tetragonal NbVF6 [I4/mmm] (biaxially strained by +1% in the (110) plane) was studied in MACE-MPA-0 (machine-learned potential), where its strain energy per atom equals 2.283 meV atom⁻¹ and its average of the two in-plane principal stresses (tension taken as positive) equals 2.063 GPa. Ir7Ni2 [P-31m] was studied in DFT-HSE06, where its electronic DOS in a window of about ±0.2 eV centered on the Fermi energy equals 0.773 states/eV per atom. Sr2TiOsO6 [Fm-3m] was studied in DFT-PBEsol, where its average volume per atom equals 11.9 A^3/atom. monoclinic LiTlO [C2/m] was studied in AFQMC, where its cohesive energy equals 3.466 eV/atom. Within SCAN, orthorhombic Nb2MoO8 [Cmm2] (+3% (001) biaxial strain, out-of-plane dimension fixed) is found to have a directionally averaged hole effective mass (harmonic mean) of 2.387 m_e. monoclinic Y6CP2S3 [C2/m] (under +4.5% shear between [100] and [010]) was studied in DFT-PBEsol, where its electronic DOS in a window of about ±0.4 eV centered on the Fermi energy equals 0.249 states/eV per atom, its strain energy per atom equals 6.858 meV atom⁻¹ and its shear component of the stress tensor equals 2.398 GPa. orthorhombic Sc5Bi [Cmmm] was studied in DFT-PBEsol, where its ΘD (elastic) equals 278.5 K. Within DFT-PBEsol, Zr3TiTa6Si8 [P1] is found to have a unit-cell edge length a of 6.629 Å, a b of 6.794 Å, a cell length c of 6.794 Å, a density of 9.385 g/cm³ and an average distance from each atom to its closest neighbor of 2.540 Å. monoclinic Ca2RuAsO6 [C2/m] was studied in DFT-r2SCAN, where its net magnetic moment μ equals 0.10 μ_B/atom. Within DFT (LDA), orthorhombic VMnCoPt [Pmmm] (remark: without LO-TO splitting) is found to have a highest optical phonon frequency at Γ of 265 cm-1. Zr4Ti2BSb2 [Amm2] was studied in PBEsol+DMFT, where its theoretical electronic band gap equals 0.00 eV. monoclinic Pt3S3TeSe2 [Cm] was studied in DFT-PBEsol, where its electronic DOS in a window of about ±0.2 eV centered on the Fermi energy equals 0.183 states/eV per atom. NbSe2 [P63mc] (-0.5% uniaxial strain along [11-20]) was studied in r2SCAN+D3(BJ), where its mean lateral strain ε_lat equals 0.167 %. Within DFT-r2SCAN, Ti6C3N2 [C2/m] (-3% biaxial strain in the (010) plane, other dimensions held) is found to have an electronic DOS in a window of about ±0.4 eV centered on the Fermi energy of 0.329 states/eV per atom, a strain energy per atom of 37.66 meV atom⁻¹ and an average of the two in-plane principal stresses (tension taken as positive) of -19.61 GPa. Within B1WC, triclinic Ag4SiGeS6 [P1] (uniaxial strain ε = +2% along [100]) is found to have a theoretical Eg (direct) of 1.826 eV. Ca3Li4In2 [C2/m] was studied in DFT-r2SCAN, where its avg. 1NN shell distance (Li site) equals 3.020 Å.